Calculated properties

We ran PET-OMat-S (machine-learned potential) on A15 Mo3Al in Pm-3n and found that its highest zone-centre vibration of the computed cell is 340.9 cm⁻¹.
When BaCaTe2 in P4/mmm is calculated with r2SCAN, the highest zone-centre vibration of the computed cell is 134.1 cm⁻¹.
We ran r²SCAN+D3(BJ) on tetragonal Na2Cs2OI2 in I4/mmm and found that its highest zone-centre vibration of the computed cell is 297.0 cm⁻¹.
When monoclinic potassium dichloroargentate (KAgCl2) in C2/m is calculated with PBEsol, the highest zone-centre vibration of the computed cell is 339.2 cm⁻¹.
We ran PET-OMAD-S (machine-learned potential) on tetragonal Cd4PtCu in P4/mmm and found that its highest zone-centre vibration of the computed cell is 171.9 cm⁻¹ and its energy of mixing from PtCd2 and CuCd2 in the Fm-3m structure is 5.428 meV/atom.
When Li2Ca2AsP in P-4m2 is calculated with r²SCAN+D3(BJ), the highest zone-centre vibration of the computed cell is 357.4 cm⁻¹.
When orthorhombic InAl2Ir3Ru3Zr3 in Imm2 is calculated with r2SCAN, the highest zone-centre vibration of the computed cell is 312.5 cm⁻¹ and the energy of mixing from ZrRuIrAl and ZrRuIrIn in the F-43m structure is 4.705 meV/atom.
When tetragonal ZnMgGe2As4 in I-4 is calculated with HSE06, the highest zone-centre vibration of the computed cell is 307.9 cm⁻¹ and the energy of mixing from MgGeAs2 and ZnGeAs2 in the I-42d structure is 9.949 meV/atom.
When Ru2Ti3Al in Amm2 is calculated with PET-OMat-S (machine-learned potential), the highest zone-centre vibration of the computed cell is 341.6 cm⁻¹ and the energy of mixing from RuAl2 and RuTi2 in the I4/mmm structure is -1.544 meV/atom.
We ran PET-OMat-S (machine-learned potential) on tetragonal GaAlPt2 in P4/mmm and found that its highest zone-centre vibration of the computed cell is 246.7 cm⁻¹.
When monoclinic ZnHg3Se2STe in Cm is calculated with r2SCAN, the highest zone-centre vibration of the computed cell is 267.5 cm⁻¹ and the energy of mixing from Hg3ZnS3Te and Hg3ZnSe3Te in the R3m structure is 2.331 meV/atom.
When NaICl2 in C2/c is calculated with r2SCAN, the highest zone-centre vibration of the computed cell is 263.0 cm⁻¹.
We ran rVV10 on rock-salt strontia and found that its highest zone-centre vibration of the computed cell is 312.6 cm⁻¹.
We ran AM05 on orthorhombic Ga3AlC2O2 in Fmm2 and found that its highest zone-centre vibration of the computed cell is 766.1 cm⁻¹ and its energy of mixing from Al2CO and Ga2CO in the P-4m2 structure is -9.092 meV/atom.
When MgZnSiO4 in Cmc21 is calculated with SevenNet-0+D3(BJ) (machine-learned potential), the highest zone-centre vibration of the computed cell is 839.6 cm⁻¹.
We ran HISS on rhombohedral LaCaPS in R3m and found that its highest zone-centre vibration of the computed cell is 285.1 cm⁻¹.
We ran PBEsol on chalcopyrite AlGaP2 and found that its highest zone-centre vibration of the computed cell is 439.2 cm⁻¹.
When Sn2Ge2Te7Se in P1 is calculated with PBEsol, the highest zone-centre vibration of the computed cell is 257.2 cm⁻¹ and the energy of mixing from SnGeSe4 and SnGeTe4 in the P-42c structure is 0.639 meV/atom.
When monoclinic Li2RbCsBrCl3 in Cm is calculated with HSE06, the highest zone-centre vibration of the computed cell is 350.8 cm⁻¹ and the energy of mixing from CsRbLi2Br4 and CsRbLi2Cl4 in the Amm2 structure is 8.988 meV/atom.
When monoclinic FeV in C2/c is calculated with MACE-MPA-0 (machine-learned potential), the highest zone-centre vibration of the computed cell is 241.3 cm⁻¹.
When tetragonal ZrTaSi in I4/mmm is calculated with PET-OMat-S (machine-learned potential), the highest zone-centre vibration of the computed cell is 378.9 cm⁻¹.
When tetragonal Hf2Ge2SeS in P4mm is calculated with PBEsol, the highest zone-centre vibration of the computed cell is 272.9 cm⁻¹ and the energy of mixing from HfGeSe and HfGeS in the P4/nmm structure is 13.05 meV/atom.
When monoclinic SnBa4SiS8 in Pm is calculated with r2SCAN, the highest zone-centre vibration of the computed cell is 518.8 cm⁻¹.
We ran SevenNet-0 (machine-learned potential) on monoclinic Pb3Nb2TiMg6 in C2/m and found that its highest zone-centre vibration of the computed cell is 251.8 cm⁻¹ and its energy of mixing from Mg2TiPb and Mg2NbPb in the P4/mmm structure is -3.582 meV/atom.